DFT results

r²SCAN+D3(BJ) run on 1T-platinum diselenide, Sn_Se center, 1 in 18 finished: DOS near EF (about ±0.4 eV) = 0.171 states/eV per atom
r²SCAN+D3(BJ)-ATM run on Mg₃Y₃Cu₂Ga in P6̄2m, hexagonal finished: formation energy from the elements = -0.30 eV per atom